First-principles data

Within LAK on r2SCAN geometries, a Zn atom (bonded to 4 O; 2.47 Å from the defect) at interstitial H (charge -1; as a hydroxyl; nearest metals Zn at 2.5 Å, In at 2.7 Å, In at 2.8 Å, Ga at 2.9 Å and Zn at 2.9 Å) in amorphous In-Ga-Zn-O (In:Ga:Zn = 2:2:1) (remark: such values missed their lab check; a learned potential made the glass; it may ionize in a larger cell; metals trap two of the electrons, and in HSE06 such forms are almost never as stable as charge +1; includes a lasting rearrangement of the glass) is found to have a QCC C_Q for Zn-67 of -20.4 MHz.
cation–anion codoped Pca2₁ ZrO2 (La on 12.5% of cation sites, F on 6.25% of anion sites) (zero stress, single Zr28La4O60F4 SQS, homogeneous polarization switching via the tetragonal phase) was studied in r2SCAN+rVV10, where its volume per cation site at the transition state equals 35.71 Å3 and its theoretical energy band gap (at the transition state) equals 4.48 eV.
Within DD-r2SCAN, the Ge_{Zr} defect in monoclinic ZrO2 (P21/c) (spin state with total moment 0 μB for defect charge 0 and 1 μB for defect charge -1) (remark: one charge is never the lowest (negative U); from an extrapolated curve; such values missed their lab check) is found to have an E(q = -1, Req of q = 0) − E(q = -1, Req of q = -1) of 1.85 eV and a S (q = -1, from the q = 0 geometry) of 58.
Within a collision-limit estimate on ωB97M-V//PBE0-D3(BJ), the gas-phase reaction IrCp(C2H4)(CO) → IrCp(C2H4) + CO (remark: not checked against measurements) is found to have a log10 of an upper bound on the high-pressure rate constant in s⁻¹ at 200 °C of -8.2, a log10 of an upper bound on the high-pressure rate constant in s⁻¹ at 300 °C of -3.6 and a log10 of an upper bound on the high-pressure rate constant in s⁻¹ at 400 °C of -0.4.
Within rev-vdW-DF2//r2SCAN+rVV10, the reaction OH* + triazole → C2H2N3* + H2O (triazole = 1,2,4-triazole) on amorphous Al2O3 with 7.2×10¹⁴ OH/cm² (surface cell area 1.11 nm²) (remark: r2SCAN+rVV10 missed its lab check on barriers; a lower path may exist; one patch of a glass that a learned potential made; other bonds change too; the slab has a lower form) is found to have an apparent activation energy relative to the separated reactants of -0.25 eV.
Within DFT (LDA), wurtzite AlN:Hf with 6.25% cation-site substitution and 2.08% of cation sites vacant for charge compensation ((0001) film, +3% biaxial strain, one Al44Hf3N48 SQS, single-domain) (remark: not checked against measurements) is found to have an e33 of 2.86 C/m2, an e31 of -0.51 C/m2, an e15 of -0.16 C/m2 and an effective e31 of a clamped film of -2.07 C/m2.
A C atom (in C2H5O2; bonded to H, 2 O and C) of reacted acetic acid (turned into C2H5O2 (with H from the slab, on Si)) on Si(111), with one H on each top Si atom (coverage 0.87 per nm²) was studied in HSE06 ΔSCF on r2SCAN+rVV10 geometries (remark: other products may be lower), where its C 1s BE (vs. E_vac of the adsorbate-free surface, one-point calibration to experiment) equals 292.71 eV.
Within DFT (r2SCAN), H interstitial in 1:2:1 (In:Ga:Zn) amorphous In-Ga-Zn oxide (q = +1, H attached to an O that binds Ga at 2.07 Å, In at 2.23 Å and In at 2.25 Å, with the second-nearest O 2.04 Å from H) (remark: a learned potential made the glass; this method's wavenumbers just missed their lab check) is found to have an O-H stretching mode frequency (harmonic) of 3509 cm⁻¹, a d_O-H of 0.978 Å and a H Bader charge of 0.61 e.
Within non-spin-polarized r2SCAN+rVV10//rev-vdW-DF2 in VASP, the Ti(NH2)Cl4* → Ti(NH2)Cl3* + Cl* reaction on TiN(100) (remark: the same calculation in rev-vdW-DF2 missed its lab check; these minima needn't be the lowest) is found to have a forward activation energy from the local minimum immediately preceding the transition state of 0.764 eV and a reverse barrier from the local minimum just after the transition state of 1.297 eV.
The band of the Si-O stretch of O bonded to Hf and Si (mixed with the Hf-O stretch of O bonded to Hf and Si; motion of the slab's own bonds; one mode per cell) at the reacting site after the step O-H* + HfCp(NMe2)3 → O-Hf(C5H5)(NMe2)2* + HNMe2 on α-cristobalite SiO2(101) with 4.9 single silanols per nm² (1.6 nm² cell) was studied in r2SCAN+rVV10 (remark: the product may have lower forms), where its mean bond distance of the stretching bonds equals 1.598 Å, its Cartesian interatomic force constant along the bond equals 27.9 eV/Å² and its share of the assigned vibration in the band equals 59 %.
Within DFT (r2SCAN), cleavage on the (11-20) plane of GaN (P63mc) (wurtzite structure, cut between atomic planes 1.59 Å apart, with Ga and N outermost on both sides) (remark: on a k-mesh that may miss the band edges) is found to have a theoretical bandgap at a rigid opening displacement of 1.05 Å of 1.72 eV, a theoretical bandgap at a rigid opening displacement of 1.4 Å of 1.55 eV, a theoretical bandgap at a rigid opening displacement of 1.9 Å of 1.41 eV, a theoretical bandgap at a rigid opening displacement of 2.6 Å of 1.37 eV and a theoretical bandgap at a rigid opening displacement of 3.6 Å of 1.42 eV.
Within ωB97X-D3(BJ), gaseous ZrCl2I⁺ (singlet, cation of: dichloroiodozirconium) is found to have a mode 1 harmonic frequency (6 modes sorted low to high) of 75 cm⁻¹, a mode 2 harmonic frequency (6 modes sorted low to high) of 87 cm⁻¹, a mode 3 harmonic frequency (6 modes sorted low to high) of 105 cm⁻¹, a mode 4 harmonic frequency (6 modes sorted low to high) of 298 cm⁻¹, a mode 5 harmonic frequency (6 modes sorted low to high) of 467 cm⁻¹ and a mode 6 harmonic frequency (6 modes sorted low to high) of 488 cm⁻¹.